Formula  Space group  System  Theory  Remark  Result
zincblende gallium phosphide  F-43m, cubic  interstitial W (W_i)  r2SCAN  -  Bader charge of the W atom in charge state +2 0.80 e; Bader charge of the W atom in charge state +1 0.65 e; Bader charge of the W atom in charge state 0 0.48 e
substitutional fluorine impurity (F_O) in an amorphous oxide of In and Zn in the atomic ratio 5:1  -  in place of an O atom that had three In nearest neighbors at 2.04, 2.11 and 2.15 Å  HSE06  a learned potential made the glass; not checked against measurements; one site in one model; in a larger cell the conduction band may take its electrons; includes a lasting rearrangement of the glass  E_CBM - E(+/-) -1.74 eV
(101)-oriented alpha-cristobalite SiO2 with 4.9 Q3 Si-OH surface sites per nm²  -  band of the Si-O stretch of O bonded to Hf and Si (one mode per cell) at the reacting site after the step O-H* + Hf(OMe)4 → O-Hf(OMe)3* + MeOH, 1.6 nm² per periodic cell  r²SCAN+rVV10  such values missed their lab check in r2SCAN+rVV10; the product may have lower forms  harmonic vibrational wavenumber ν̃ 1044 cm⁻¹; harmonic frequency of the deuterated isotopologue (D replacing H) 1033 cm⁻¹
polar orthorhombic (space group No. 29) Hf0.5Zr0.5O2 co-substituted with La (3.12% of cation sites) and Sc (3.12% of cation sites) plus compensating O-site vacancies (1.56% of O sites)  -  fully relaxed, one Hf15Zr15LaScO63 special quasirandom structure (SQS), single-domain, x_1 along the long axis and x_3 along P, with P referenced to fluorite  r²SCAN+rVV10  not checked against measurements  e33 piezoelectric coefficient -1.52 C/m²; e31 piezoelectric coefficient -1.46 C/m²; e32 piezoelectric coefficient -1.76 C/m²; e15 piezoelectric coefficient -0.23 C/m²; e24 piezoelectric coefficient 0.61 C/m²
gas-phase reaction BH2(vinyl) → BH + C2H4  -  -  transition-state theory on CCSD(T)//PBE0-D3(BJ)  not checked against measurements; the saddle lies below the separated products  lg(k∞/s⁻¹) at T = 200 °C -22.6; lg(k∞/s⁻¹) at T = 300 °C -15.8; lg(k∞/s⁻¹) at T = 400 °C -11.0
isolated system of one neutral sodium atom and one neutral indium atom  -  lowest-energy state found, with respect to the isolated atoms  scalar-relativistic LDA  not checked against measurements  V(r = 0.2 Å) 9761.3 eV; V(r = 0.25 Å) 5996.6 eV; V(r = 0.3 Å) 3947.9 eV; V(r = 0.35 Å) 2751.8 eV; V(r = 0.4 Å) 1972.6 eV; V(r = 0.45 Å) 1424.5 eV
CoSi (cobalt monosilicide)  P2_13, cubic  at stoichiometry  RPBE + transition-state theory with r²SCAN vibrations  the same calculation in r2SCAN missed its lab check on diffusion in compounds; a lower path may exist  Arrhenius activation energy of the Co net-transport diffusion coefficient (not the tracer one) at 300 °C 3.57 eV; log₁₀(D / cm² s⁻¹) for net Co transport at 100 °C (non-tracer) -48.9; log₁₀(D / cm² s⁻¹) for net Co transport at 300 °C (non-tracer) -32.2; log₁₀(D / cm² s⁻¹) for net Co transport at 400 °C (non-tracer) -27.5
EtI adsorbed on W(110), with half a layer of O in threefold hollows (2×1)  -  coverage 0.88 × 10¹⁴ cm⁻², molecular state  vdW-DF2  not checked against measurements  energy of adsorption, negative when adsorption is favorable -0.57 eV